First-principles data

Crystal	Space group	Method	ε2 at 0.5 eV excluding the intraband (Drude) term	ε2 at 0.75 eV excluding the intraband (Drude) term	ε2 at 1 eV excluding the intraband (Drude) term	ε2 at 1.25 eV excluding the intraband (Drude) term	ε2 at 1.5 eV excluding the intraband (Drude) term	ε2 at 2 eV excluding the intraband (Drude) term
CaGa2Bi2	R-3m, no. 166	r2SCAN+rVV10	3.0	5.3	6.2	7.9	12	16